formula, space group, case, functional, vibrational energy ħω of C in the fixed host (lower of two modes across the path) [meV], vibrational energy ħω of C in the fixed host (higher of two modes across the path) [meV]
Al3Ru2, I4/mmm, "carbon interstitial migration, at the highest-energy saddle point for 3D diffusion, C coordinated by 1 Ru and 3 Al", DFT-r2SCAN, 54, 108